DFT results

Crystal  System  Method  Remark  Transition level above valence band of amorphous InGa3Zn2O8 (+1/0) [eV]
missing O atom near the interface of amorphous Al2O3 with amorphous InGa3Zn2O8  4.2 Å deep in the a-Al2O3 layer measured from interface 1, bonded to 4 Al  TASK  one site in one model; a metastable level in HSE06; the same calculation in HSE06 missed its lab check  2.64
an O vacancy with 2 N in place of 2 O beside it near the interface of amorphous HfO2 on amorphous InGa3Zn2O8  0.2 Å into the amorphous HfO2 from interface 1  HSE06 hybrid DFT  one site in one model; a metastable level; this method missed its lab check  1.84